{"formula": "first transition state (TS1) along the pathway by which H3PO4 breaks the Sn–O bond of Sn(OH)F2-OSn(OH)3 (a cluster representing SnO2) in water", "case": "3 further explicit waters, etchant at 1 mol/L, a path on which the metal first binds the new group; at this point: Sn-O forms", "xc": "B3LYP-D4/C-PCM", "r(Sn–O_leaving) [angstrom]": 2.070, "magnitude of the imaginary wavenumber [cm-1]": 70, "forming Sn–O bond distance [angstrom]": 2.982, "angle between the incoming and leaving groups at the reaction center [deg]": 72}
{"formula": "first transition state in the aqueous cleavage of the Sn-O bond of Sn(CH3)(OH)2-OSn(OH)2CH3 (a cluster model of a tin-oxo resist) by HF2⁻", "case": "3 further explicit waters, etchant at 1 mol/L, a path on which the metal first binds the new group; at this point: Sn-F forms and H transfer", "xc": "B3LYP-D4/C-PCM", "r(Sn–O_leaving) [angstrom]": 2.258, "magnitude of the imaginary wavenumber [cm-1]": 74}